amorphous-phase InGaZnO4, reaction Zn-O + HCl → Zn-Cl + H-O of one molecule with one Zn-O bond, a single bond of length 1.92 Å selected for low TS energy, target Zn bound to 4 O, departing O bound to 2 Ga plus 1 Zn at 122° and 123° from the bond by PBE0-D3(BJ) on r²SCAN+rVV10 geometries (remark: a learned potential made the glass) => calculated zone-center band gap of the bare supercell before adding the molecule 3.34 eV